alpha-quartz SiO2 (P3221), C on O's site next to Sn on Si's site, in its lowest form at each charge | DFT-HSE06 (remark: the spin is unsure; the supercell may bias an open shell's anisotropy; its two charges lie on unlike sites or axes; not checked against measurements) | defect level E(0/-1) − E$_v$, hydrostatic strain with ΔV/V₀ = -1.5% 4.498 eV | defect level E(0/-1) − E$_v$, hydrostatic strain with ΔV/V₀ = +1.5% 4.482 eV | CTL (0/-1) referenced to the valence band edge, -2% in-plane biaxial strain on (001) 4.525 eV | CTL (0/-1) referenced to the valence band edge, +2% in-plane biaxial strain on (001) 4.434 eV | thermodynamic transition level (0/-1) relative to the valence band maximum, uniaxial stress along [100] giving -1% strain, energetically preferred orientation 4.507 eV | thermodynamic transition level (0/-1) relative to the valence band maximum, uniaxial stress along [100] giving +1% strain, energetically preferred orientation 4.490 eV
MgZn3Se4 (P-43m), Mo on Mg's site, an ordered alloy | DD-RSH-CAM | shortest Mo–Se bond length, q = +2 2.42 Å | off-center displacement of Mo (charge state +2) 0.02 Å | shortest Mo–Se bond length, q = +1 2.50 Å | off-center displacement of Mo (charge state +1) 0.17 Å | shortest Mo–Se bond length, q = 0 2.59 Å | off-center displacement of Mo (charge state 0) 0.00 Å
nitrogen vacancy with an added oxygen atom near the interface of Al$_2$O$_3$ deposited on GaN(0001), 6.2 Å deep in GaN, interface 2, N-face (000-1) GaN/Al$_2$O$_3$ | DFT-r2SCAN (remark: one site in one model; not checked against measurements) | energy of reaction for passivation, with the atomic chemical potential fixed by O$_2$ molecules and E$_F$ at the centre of the GaN band gap (negative if energy is released) -5.39 eV | passivation reaction energy (negative if exothermic) from H2O, releasing H2 (Fermi level at mid-gap of GaN) -2.90 eV
4H-SiC, C$_\text{Si}$-Si$_\text{C}$ pair, 4H polytype, charge +1, spin 1/2, on the hexagonal site of C and the quasi-cubic site of Si, about Cs symmetry, nucleus: C with 4 Si at 1.85 to 1.90 Å, 3.2 Å from the atom with the most spin, mean of 2 alike | PBEsol on HSE06 geometries | ¹³C Fermi contact term a 3.61 MHz | ¹³C anisotropic hyperfine parameter b (A∥ = a + 2b) 2.99 MHz | Voronoi atomic spin population ρ 0.026 electrons
breaking of the In-O bond in a cluster model of In$_2$O$_3$, InCl$_2$(H$_2$O)-OIn(OH)$_2$(H$_2$O), on reaction with HCl in the aqueous phase, 3 extra explicit H2O, [etchant] = 1 M (pre-associated), not the lowest path found, metal first coordinates the incoming group | ωB97M-V/C-PCM//B3LYP-D4 (remark: this method missed its lab check; the metal has fewer neighbors than in many solids, so may react far more easily than its film; the metal may hold too few waters; ωB97M-V's barriers on metals are below measured ones; forms with a further bridge, which can be much lower, were left out) | Gibbs free energy of activation ΔG‡ at 25 °C for the greatest climb from the reactants or any previously reached minimum 63.1 kJ/mol
interstitial H in amorphous In-Al-Zn oxide (In:Al:Zn = 3:1:2), charge -1, with H bonded to In at 1.83 Å, Zn at 1.92 Å, and 2.67 Å from the nearest O | DFT-r2SCAN (remark: a learned potential made the glass; this method's wavenumbers just missed their lab check) | largest harmonic wavenumber of the hydrogen vibrations 1402 cm^-1 | net Bader charge of H -0.44 e
amorphous ternary oxide containing gallium and zinc in a mole ratio of 5 to 1, O atom (bonded to 3 Ga at 1.88 to 1.89 Å) (the higher in coupling of 2 such), sample 6, generated by quenching, no defect introduced | LAK on r2SCAN geometries (remark: such values missed their lab check; a learned potential made the glass) | NQCC C_Q for ¹⁷O 5.48 MHz
hydroxylated α-Al$_2$O$_3$(0001) termination with 15.3 μ-OH/nm², W atom (in F4W; bonded to 4 F, and to 3 O of the surface) of the adsorbed product of the step O-H* + O-WF5* → (O)2WF4* + HF (earlier: WF6 binds at O-H and loses F as HF), adsorption density 0.73 nm⁻² | r2SCAN ΔSCF on r2SCAN+rVV10 geometries (remark: not checked against measurements; the product may have lower forms; less sure for a transition metal in a compound) | initial-state contribution to the W 4f7/2 core-level shift relative to W bonded to 6 F in gas-phase WF$_6$ -3.23 eV